First-principles data

AsS2 (space group R-3m) by optB86b-vdW => E_f -0.1 eV atom⁻¹
In6AlN3As4 (space group R3m) by DFT (PBEsol) => E_f 0.1 eV atom⁻¹